Q: What does EAM (force field) give for the (100) tetragonal Fe<sub>3</sub>Co surface in No. 129 (film 5.6 angstroms in thickness)?
A: The surface energy per unit area is 1.83 J m⁻².

Task: estimate the optB88-vdW result for the (110) tetragonal La<sub>5</sub>CS<sub>4</sub> surface in No. 87 (film 19.3 angstroms in thickness) (remark: doubtful: it includes the strain energy of another functional's geometry).
Answer: surface energy per unit area 0.99 J m⁻²

Q: What does r2SCAN give for the (110) surface of Y5RhPd4 in P4/mmm (9.8 Å film)?
A: The surface energy per unit area is 1.13 J m⁻².

Q: What does r2SCAN+D3(BJ)-ATM give for the (001) orthorhombic Lu<sub>2</sub>TiO<sub>5</sub> surface in No. 63 (film 15.4 angstroms in thickness)?
A: The surface energy per unit area is 1.67 J m⁻².

Q: What does r2SCAN+SOC give for the (010) monoclinic ZrTi<sub>5</sub>C<sub>6</sub> surface in No. 12 (film 4.6 angstroms in thickness) (remark: doubtful: it includes the strain energy of another functional's geometry)?
A: The surface energy per unit area is 3.94 J m⁻².

Q: What does r2SCAN give for the (100) surface of KNOF2 in Pnma (10.3 Å film)?
A: The surface energy per unit area is 0.23 J m⁻².

Q: What does r2SCAN give for the (11-20) hexagonal Mo<sub>2</sub>CSi surface in No. 187 (film 4.4 angstroms in thickness)?
A: The surface energy per unit area is 2.54 J m⁻².

Q: What does LDA give for the (001) cubic SrReF<sub>6</sub> surface in No. 225 (film 13.0 angstroms in thickness) (remark: doubtful: it includes the strain energy of another functional's geometry)?
A: The surface energy per unit area is 0.38 J m⁻².

Task: estimate the MACE-MPA-0 (machine-learned potential) result for the (110) rock-salt SrS surface in No. 225 (film 8.4 angstroms in thickness).
Answer: surface energy per unit area 0.79 J m⁻²

Q: What does optB88-vdW give for the (101) tetragonal PdAuAl<sub>4</sub> surface in No. 123 (film 6.9 angstroms in thickness) (remark: doubtful: it includes the strain energy of another functional's geometry)?
A: The surface energy per unit area is 1.25 J m⁻².

Task: estimate the PBEsol result for the (10-10) trigonal La<sub>3</sub>Bi<sub>2</sub>Se surface in No. 164 (film 15.7 angstroms in thickness).
Answer: surface energy per unit area 1.25 J m⁻²

Task: estimate the BEEF-vdW result for the (100) tetragonal YRh<sub>2</sub>Ga<sub>2</sub> surface in No. 129 (film 8.4 angstroms in thickness) (remark: doubtful: it includes the strain energy of another functional's geometry).
Answer: surface energy per unit area 1.25 J m⁻²

Task: estimate the vdW-DF2 result for the (100) orthorhombic SrAu<sub>2</sub>SnS<sub>4</sub> surface in No. 23 (film 9.7 angstroms in thickness) (remark: doubtful: it includes the strain energy of another functional's geometry).
Answer: surface energy per unit area 0.56 J m⁻²

Q: What does WC give for the (110) monoclinic La<sub>3</sub>NPBi surface in No. 11 (film 7.7 angstroms in thickness) (remark: doubtful: it includes the strain energy of another functional's geometry)?
A: The surface energy per unit area is 0.83 J m⁻².

Q: What does r2SCAN give for the (100) monoclinic MgSbSe<sub>2</sub>Br surface in No. 12 (film 13.0 angstroms in thickness)?
A: The surface energy per unit area is 0.21 J m⁻².

Task: estimate the PBEsol result for the (110) tetragonal Mo<sub>3</sub>Cr surface in No. 123 (film 4.3 angstroms in thickness).
Answer: surface energy per unit area 3.00 J m⁻²

Q: What does PBEsol give for the (110) monoclinic Mn<sub>3</sub>Co<sub>2</sub> surface in No. 12 (film 8.8 angstroms in thickness) (remark: doubtful)?
A: The surface energy per unit area is 3.70 J m⁻².

Task: estimate the PBEsol result for the (101) tetragonal TaRu<sub>5</sub>Si<sub>4</sub> surface in No. 123 (film 8.6 angstroms in thickness).
Answer: surface energy per unit area 3.00 J m⁻²

Q: What does HSE06 give for the (110) orthorhombic IrGaGe<sub>2</sub> surface in No. 63 (film 3.6 angstroms in thickness) (remark: doubtful: it includes the strain energy of another functional's geometry)?
A: The surface energy per unit area is 0.96 J m⁻².

Q: What does BLYP give for the (100) tetragonal Y<sub>2</sub>ScAu<sub>2</sub> surface in No. 127 (film 11.9 angstroms in thickness) (remark: doubtful: it includes the strain energy of another functional's geometry)?
A: The surface energy per unit area is 1.18 J m⁻².

Task: estimate the r2SCAN result for the (110) cubic IrPtSi surface in No. 216 (film 9.9 angstroms in thickness).
Answer: surface energy per unit area 2.19 J m⁻²

Task: estimate the PET-OMat-S (machine-learned potential) result for the (100) tetragonal FePtNi<sub>2</sub> surface in No. 139 (film 3.6 angstroms in thickness).
Answer: surface energy per unit area 2.21 J m⁻²

Q: What does HSE06 give for the (11-20) surface of TaW2MoP4 in P-6m2 (8.1 Å film) (remark: doubtful: it includes the strain energy of another functional's geometry)?
A: The surface energy per unit area is 2.76 J m⁻².

Task: estimate the HSE06 result for the (0001) trigonal SnTe<sub>2</sub> surface in No. 164 (film 22.8 angstroms in thickness) (remark: doubtful: it includes the strain energy of another functional's geometry).
Answer: surface energy per unit area 0.01 J m⁻²

Q: What does PBEsol give for the (101) surface of Hf4FePt in P4/mcc (6.3 Å film)?
A: The surface energy per unit area is 2.10 J m⁻².

Q: What does HSE06 give for the (11-20) trigonal WTiSiC<sub>3</sub> surface in No. 156 (film 7.9 angstroms in thickness) (remark: doubtful: it includes the strain energy of another functional's geometry)?
A: The surface energy per unit area is 1.98 J m⁻².

Q: What does PET-OMAD-S (machine-learned potential) give for the (001) orthorhombic GaAl<sub>4</sub>N<sub>5</sub> surface in No. 71 (film 14.4 angstroms in thickness)?
A: The surface energy per unit area is 3.28 J m⁻².

Q: What does HISS give for the (100) monoclinic Co<sub>2</sub>Ni<sub>8</sub>Zn surface in No. 12 (film 12.2 angstroms in thickness) (remark: doubtful: it includes the strain energy of another functional's geometry)?
A: The surface energy per unit area is 0.50 J m⁻².

Q: What does HISS+SOC give for the (010) monoclinic InAl<sub>2</sub>Sb<sub>3</sub> surface in No. 9 (film 20.0 angstroms in thickness) (remark: doubtful: it includes the strain energy of another functional's geometry)?
A: The surface energy per unit area is 0.60 J m⁻².

Task: estimate the HSE06 result for the (100) tetragonal YNi<sub>2</sub>Sb<sub>2</sub> surface in No. 129 (film 6.5 angstroms in thickness) (remark: doubtful: it includes the strain energy of another functional's geometry).
Answer: surface energy per unit area 0.91 J m⁻²

Task: estimate the PBEsol result for the (110) cubic Ba<sub>2</sub>SrSeO<sub>6</sub> surface in No. 225 (film 5.9 angstroms in thickness).
Answer: surface energy per unit area 1.00 J m⁻²

Q: What does PET-OMat-S (machine-learned potential) give for the (100) surface of Rb2GeClBr3 in Immm (7.8 Å film)?
A: The surface energy per unit area is 0.13 J m⁻².